formula & functional & remark & result \\
\hline
orthorhombic Ca₂SnO₄(010) covered by hexagonal Hf₅Ge₃(101̄0) & r²SCAN+rVV10 & this method failed a lab check: work of separation & work of separation 4.01 J/m² \\
Re(0001)/MoN(101̄0) (δ-MoN type) & r²SCAN+rVV10 & - & work of separation 3.77 J/m²; work of adhesion (at most twice the metal's surface energy) 3.77 J/m²; contact angle 79.8 degrees; spacing 1.63 Å \\
P42/mnm RuO2(101) on P-62m CaAgAs(10-10) & r²SCAN+rVV10 & this method failed a lab check: work of separation & work of separation 1.70 J/m² \\
cubic PbS(100) covered by tetragonal Ga₂AsP(100) [zincblende (110)] & r²SCAN+rVV10 & - & work of separation 0.457 J/m²; shortest distance across 2.35 Å; interface dipole 1.03 eV \\
tetragonal CuGaSe₂(110) covered by rhombohedral LaAlO₃(101̄4) & r²SCAN+rVV10 & - & work of separation 1.34 J/m²; shortest distance across 1.87 Å; interface dipole -1.56 eV \\
tetragonal LaOF(100) covered by pyrite-type PdAs₂(110), coincidence cell 4 & r²SCAN+rVV10 & this method failed a lab check: work of separation & work of separation 0.726 J/m² \\
tetragonal CuGaSe₂(101) covered by trigonal BaZnO₂(011̄2) & r²SCAN+rVV10 & - & work of separation 1.26 J/m²; shortest distance across 1.83 Å; interface dipole -1.78 eV \\
fcc Cu(111) covered by cubic LaSb(100), coincidence cell 2 & r²SCAN+rVV10 & - & work of separation 1.77 J/m²; shortest distance across 2.59 Å; contact potential -1.16 eV \\